First-principles data

The (110) face of Hf4CuZn3 in P4/mmm (11.4 Å film) was studied in r²SCAN, where its surface energy equals 1.9 J/m2.
The neutral Cl self-interstitial in K2NaSbCl6 in R3 (30-atom cell) was studied in r2SCAN+D3(BJ), where its net magnetic moment of the simulation cell (spin only) equals 1 Bohr magnetons and its largest single-site spin moment (m_max) equals 0.207 Bohr magnetons.
Within PBEsol, a Ba atom occupying a Ti lattice site in gamma-titanium aluminide (1 in 16) (remark: doubtful) is found to have a substitution energy E_sub of 3.8 eV.
Cu2CdSiS2Te2 in Fmm2 was studied in PET-OMat-S (machine-learned potential), where its E_form equals -0.3 eV/atom.